At the WC level, KGeSb in P3m1 shows a formation enthalpy of -0.3 eV/atom.

According to DFT-r2SCAN, SrLa2O4 in Fd-3m (remark: doubtful) has a direction-averaged lattice contribution to the thermal conductivity at room temperature of 7.677 W/mK and a lattice thermal conductivity (κxx + κyy + κzz)/3 at room temperature with one isotope per element of 7.684 W/mK.

At the OFR2 level, ScPd₄InGa₂ in P4/mmm, no. 123 shows a formation enthalpy of -0.7 eV/atom.

According to SevenNet-l3i5 (machine-learned potential), YNiAuZn in R3m, no. 160 (in the YNiCuZn lattice) (remark: without LO-TO splitting) has an ω_max(Γ) of 232 cm^-1.

At the r2SCAN+rVV10 level, ScGaN2 in R-3m (-1% uniaxial strain along [0001]) shows a strain-induced change in total energy of 1.438 meV atom⁻¹ and a longitudinal stress in uniaxial tension (+) or compression (−) of -4.277 GPa.

According to r2SCAN+D4+SOC, AgCuIn₂SeSTe₂ in P1, no. 1 has a mean atomic volume of 28 Å3/atom.

At the DFT-PBEsol level, CrAu₄ in C2/m, no. 12 shows a mean atomic volume of 16 Å3/atom.

At the rSCAN level, Rb₄ClBr₃ in Pm3̄m, no. 221 (uniaxial [110] strain of -2.4%) shows a calculated minimum direct band gap of 4.876 eV.